1. 1T-NbS2 in P-3m1, sheet, 3 layers: LDA (VWN) density of states within about 0.2 eV of the Fermi level 0.570 states/eV per atom
2. TiSi3C4 in P3m1: LDA hole mass (harmonic mean over directions) 0.727 m_e
3. Mn2Fe2Co in C2/m, (100)-oriented surface, 17.2 Å thick: r²SCAN density of states within about 0.2 eV of the Fermi level 0.735 states/eV per atom, spin polarisation near the Fermi level 24.74 %, largest spin moment on one atom 3.520 μB
4. Hf5Al2C3 in R-3m, Ta_Hf center (site 1 of 3), 20% Ta doping: revPBE density of states within about 0.4 eV of the Fermi level 0.308 states/eV per atom
5. TiTaO4 in Cmmm: GGA-PBEsol largest spin moment on one atom 0.391 μB
6. Cd2SSe in P3m1: GGA-PBE lattice constant a 4.287 Å, lattice constant c 6.999 Å
7. ordered MgSn0.5Si0.5N2 in I-4: HSE06@PBE calculated widest gap near the Fermi level 3.389 eV, calculated gap between filled and empty levels 3.389 eV
8. HfZrTa4Nb6N12 in Cm: rev-vdW-DF2 calculated band gap 0.00 eV
9. CoSi2, slab model of the (111) surface, ~9 Å thick, outermost Si replaced by Ti: GGA-PBEsol density of states within about 0.2 eV of the Fermi level 0.862 states/eV per atom
10. NbMoAl10 in R-3, neutral Mo_Nb center, 48-site supercell, all Δμ = 0 relative to the elemental phases: r²SCAN defect formation energy 0.03 eV
11. TiSi in Cmmm, (100)-oriented surface, 5.5 Å thick: GGA-PBE calculated band gap 0.00 eV [observed: bulk TiSi (Pnma): band gap = 0 eV (metallic, no gap)]
12. NaLiAsPN4 in I-4, (100)-oriented surface, 12.4 Å thick: GGA-PBEsol electron affinity 3.34 eV
13. Na3OCl in Pm-3m, Br substituting for Cl, 1 in 8: HSE06 calculated widest gap near the Fermi level 3.589 eV, calculated gap between filled and empty levels 3.589 eV
14. HfVS4 in P2/m, 2D sheet, 2-layer-thick film: r2SCAN+rVV10 net moment 0.17 μB per atom
15. ordered Al1.75In0.25NP in Cm: GGA-PBE energy of formation -0.69 eV per atom
16. YTh3P8 in Pm, Se_P center (site 7 of 8), 1 in every 16 substituted: GGA-PBEsol substitution energy -1.47 eV